Calculated properties

compound, space group, case, method, remark, result
rhombohedral Sr2SI2, "R-3m, No. 166", -, HSE06+D3, -, volumetric mass density 4.078 g/cm³; mean NN distance 3.140 angstrom; a-axis lattice constant 4.477 angstrom; unit-cell parameter c 32.46 angstrom; avg. NN distance at the I site (3 neighbors) 3.232 angstrom
tetragonal Ba2HFCl2, "P-4m2, No. 115", -, vdW-DF2, doubtful, direction-averaged hole mass mh (harmonic mean) 4.285 m₀
rhombohedral La2SbSe, "R-3m, No. 166", at the lattice parameters of La2AsSe, HSE06, -, density of states within about 0.2 eV of the Fermi energy 0.333 states/eV per atom; average Fermi velocity 7.283 10⁵ m/s
BeCuF4, P21/c, -, r²SCAN, -, highest spin magnetic moment among all atomic sites 0.795 μ_B
trigonal Lu2CuAl3 intermetallic, "P3m1, No. 156", -, PBEsol, -, electron-phonon resistivity at 300 K 30.4 uOhm cm
orthorhombic TaCu2 intermetallic, "Immm, No. 71", -, HSE06, -, atomic volume 13.9 Å^3/atom
InGa3Al2N6, Cm, -, r²SCAN, -, ΔEf -0.83 eV/atom
trigonal strontium zirconium fluoride SrZrF6, "P312, No. 149", -, PBEsol, doubtful, conduction-band effective mass 7.97 m₀
rhombohedral ScFClI, "R3m, No. 160", -, rVV10+SOC, -, computed band gap 1.14 eV
Ge4C, R3m, -, r²SCAN, without LO-TO splitting, top zone-centre optical mode 634 cm-1
cubic Co3PdMn4 intermetallic, "Im-3m, No. 229", at the lattice parameters of Co3NiMn4, r²SCAN, -, mean NN distance 2.478 angstrom; avg. NN distance at the Pd site (8 neighbors) 2.478 angstrom
MgNb2Rh3, P4/mmm, -, LDA, doubtful: it includes the strain energy of another functional's geometry, ΔEf -0.45 eV/atom
monoclinic SnHgLi2SSe3, "Cm, No. 8", -, r²SCAN, -, wavenumber of the lowest-lying optical phonon at the Brillouin zone centre (negative if imaginary) 40.50 cm-1; average high-frequency dielectric constant 6.143; mean long-wavelength refractive index 2.478
LaIr2Al3, P6/mmm, -, r²SCAN, -, "ρab (phonon-limited, 300 K) 51.90 uOhm cm; 300 K lattice-scattering resistivity along c 9.111 uOhm cm; λe-ph 0.516; conduction-electron mean free path at room temperature 8.906 nm"
rhombohedral SrCu2Ag3 intermetallic, "R3m, No. 160", -, MACE-MPA-0 (machine-learned potential), -, highest Γ-point phonon frequency of the simulation cell 200.9 cm-1
trigonal ordered In0.25Ga0.75P0.75Sb0.25, "P3m1, No. 156", -, r²SCAN, doubtful, c-axis lattice thermal conductivity at room temperature 18.58 W/m·K
CaAlSb, I4/mmm, -, r²SCAN, -, density of states within about 0.2 eV of the Fermi energy 0.443 states/eV per atom
Ti2NiAg, P4/mmm, on the lattice of Sc2NiAg, HSE12s, -, density of states within about 0.2 eV of the Fermi energy 0.481 states/eV per atom; spin polarisation near the Fermi level 12.10 %; highest spin magnetic moment among all atomic sites 1.112 μ_B
tetragonal yttrium zinc aluminum carbide Y2ZnAlC, "P4/mmm, No. 123", -, PET-OMat-S (machine-learned potential), -, atomic volume 19.5 Å^3/atom
tetragonal In3AgSb2Te2, "P-4m2, No. 115", -, optB88-vdW, -, ΔEf -0.16 eV/atom
AgCu5, P4/mmm, -0.75% uniaxial strain along [110], r²SCAN, -, wavenumber of the lowest-lying optical phonon at the Brillouin zone centre (negative if imaginary) 77.92 cm-1
RbRhS2, P-3m1, -, PBEsol, without LO-TO splitting, top zone-centre optical mode 324 cm-1
tetragonal V2Pd intermetallic, "P4/nmm, No. 129", -, PBEsol, -, ΔEf -0.19 eV/atom
cubic cadmium oxide CdO, "Fm-3m, No. 225", -, rev-vdW-DF2, -, density of states within about 0.4 eV of the Fermi energy 0.319 states/eV per atom; highest Γ-point phonon frequency of the simulation cell 379.2 cm-1